Simulation summary

The F(O)–Y(Hf) center in ordered Hf0.5Zr0.5O2 (Pc) (polar orthorhombic phase, Hf and Zr in alternate (001) planes, charge -2, on the O site with 2 Zr at 2.04 to 2.16 Å and 1 Hf at 2.13 Å, atom: Y with 7 O at 2.15 to 2.56 Å and 1 F at 2.35 Å, part of the defect) was studied in HSE06 ΔSCF on r2SCAN geometries (remark: such values missed their lab check, which had only other elements), where its Y 3d core-level binding energy shift relative to substitutional Y on the Hf site in charge state -1 equals 0.08 eV.
The Al(Y)–F(O) center in cubic yttria (Ia-3) (charge +1, on the Y site with 6 O at 2.25 to 2.33 Å, atom: Y with 5 O at 2.21 to 2.41 Å and 1 F at 2.31 Å, 2.3 Å from the defect) was studied in HSE06 ΔSCF on r2SCAN geometries (remark: such values missed their lab check, which had only other elements), where its Y 3d XPS chemical shift vs. the equivalent site in the defect-free crystal equals 0.72 eV and its Y 3d BE shift referenced to the mean over Y sites in the pristine host equals 0.80 eV.
Within HSE06 ΔSCF on r2SCAN geometries, the Al(Hf)–Y(Hf) center in monoclinic hafnia (P2_1/c) (charge -2, atom: Y with 7 O at 2.16 to 2.42 Å, part of the defect) (remark: such values missed their lab check, which had only other elements) is found to have an Y 3d core-level binding energy shift relative to substitutional Y on the Hf site in charge state -1 of 0.07 eV.
The Hf(Al)–Y(Al) center in wurtzite aluminum nitride (P6_3mc) (charge +1, atom: Y with 5 N at 2.15 to 3.03 Å, part of the defect) was studied in HSE06 ΔSCF on r2SCAN geometries (remark: such values missed their lab check, which had only other elements), where its Y 3d core-level binding energy shift relative to substitutional Y on the Al site in charge state 0 equals 0.59 eV.